According to DFT-r2SCAN, tetragonal intermetallic BaGa2Sn2 (#139) has an absorptive part ε2 of the interband dielectric function averaged from 800 to 2500 nm of 23.

According to DFT-r2SCAN, triclinic sodium gallium arsenide Na6GaAs3 (#2) has a V/N of 24.4 A^3/atom.

According to DFT-r2SCAN, tetragonal intermetallic Zr5Ti4Ir4 (#87) has an electric field gradient Vzz at Ti of 5.36 ×10²¹ V/m², a Ti-site field-gradient asymmetry parameter of 0.04, a magnitude of CQ(Ti) of 32.0 MHz and a highest ν_NQR(Ti) of 6.86 MHz.

At the DFT-r2SCAN level, tetragonal strontium palladium tin arsenide Sr2Pd4SnAs3 (#115) shows a mean Bader basin volume V_Bader of Sr of 18.5 Å^3, a mean Bader basin volume V_Bader of Pd of 20.8 Å^3, a mean Bader basin volume V_Bader of Sn of 21.8 Å^3 and a mean Bader basin volume V_Bader of As of 21.7 Å^3.

According to r2SCAN+rVV10, monoclinic calcium tin bromide Ca5SnBr12 (#12) has a me* of 1.70 m₀.

At the DFT-r2SCAN level, tetragonal intermetallic Fe2Rh4ZnAl (#123) shows a 11 component of the elastic stiffness tensor in Voigt notation of 376 GPa, a 12 component of the elastic stiffness tensor in Voigt notation of 118 GPa, a 13 component of the elastic stiffness tensor in Voigt notation of 156 GPa, a 33 component of the elastic stiffness tensor in Voigt notation of 335 GPa, a 44 component of the elastic stiffness tensor in Voigt notation of 129 GPa and a 66 component of the elastic stiffness tensor in Voigt notation of 90.3 GPa.

According to DFT-r2SCAN, orthorhombic intermetallic SrAgIn (#44) has a formation energy per atom of -0.46 eV/atom.

According to DFT-HSE06, orthorhombic barium gallium antimonide Ba3GaSb3 (#64) has a theoretical band gap of 0.66 eV.